First-principles data

| Compound | Space group | System | Method | Result |
|---|---|---|---|---|
| Sn₂CdMgAs₄ | I4̄ | - | AMSET without the carriers' screening of phonons (r2SCAN's bands fitted to HSE06's, with spin-orbit coupling) | n-type Seebeck coefficient S (10¹⁹ cm⁻³, 600 K, AMSET) -100 μV K⁻¹; polar optical phonon scattering rate of electrons in the pure crystal at 600 K 17.2 per ps; relative contribution of polar optical phonons to electron scattering in the pure crystal at 600 K 94 %; AMSET n-type conductivity at 600 K for n = 10¹⁹ cm⁻³ 877 S/cm |
| Hg₂Mg₃Se₅ | I4̄m2 | - | a fit to the RPA's screening (on r2SCAN's bands) | screening wavenumber 1.14 Å⁻¹ |
| Ge₃P₄ | P4̄3m | - | r²SCAN | r2SCAN phonon thermal conductivity in the a direction at 300 K from Boltzmann transport theory 24.62 W/(m·K); lattice contribution to the thermal conductivity along b at 300 K (Boltzmann transport, r2SCAN meta-GGA) 24.62 W/(m·K); κ_ph ∥ c (300 K, BTE, r2SCAN) 24.62 W/(m·K); phonon mean free path at which the normalized cumulative κ_L reaches 0.5 (BTE with r2SCAN, T = 300 K) 102.7 nm; average LTC at 300 K excluding isotope scattering, from r2SCAN Boltzmann transport calculations 29.90 W/(m·K); 4ph scattering rate Γ_4ph normalised by the total rate for heat-carrying modes at 300 K (BTE with r2SCAN force constants) 6.8 % |
| Sc₈C₂N₃ | C2/m | - | r²SCAN | calculated density 3.61 g/cm3; E_compound − E_competing phases 23 meV per atom; crystal binding energy relative to isolated atoms 6.01 eV atom⁻¹; electronic DOS g(E_F) 0.31 per eV per atom |
| Co3AuSb12 | R-3 | - | LDA | cell volume per atom 23.4 A^3/atom |
| Sr₂Si₅N₈(100) surface | Pmn2₁ | - | r2SCAN+rVV10 | surface energy 2.17 J/m^2 |
| Er₃AsS₂ | P3̄m1 | - | r²SCAN | bulk elastic modulus 100 GPa |
| Pd₂SbTe | P6̄m2 | - | r2SCAN, intrinsic part, bands filled at 300 K | σ_SH (r2SCAN, spin ∥ spin current) 366 ħ/e S/cm; spin Hall conductivity (r2SCAN) 148 ħ/e S/cm |
| Zr₂ScN₃ | P3̄m1 | spin-orbit: if heavy | r²SCAN | electrical resistivity of a square nanowire 8 nm wide at 300 K (r2SCAN, with any SOC correction) 25.5 μΩ cm |
| Be₂SeS | P4̄m2 | - | HSE | computed E_g^dir 3.61 eV; computed E_g (with SOC) 3.26 eV; calculated density 3.43 g/cm3; E_compound − E_competing phases 16 meV per atom |
| K2Zn6O7 | P42/mnm | - | HSE | minimum direct CB1–CB2 splitting near the CBM (HSE06, up to 5 eV) 1.55 eV |
| Ba₅Sb₃O | I4/mcm | - | HSE | computed E_g^dir 0.57 eV |